{"formula": "InSn16(BF4)7F28", "sg": "No. 8", "case": "(20-1) face", "xc": "r2SCAN+rVV10", "remark": "perhaps lowered by a distortion", "surface energy σ [J/m^2]": 0.25}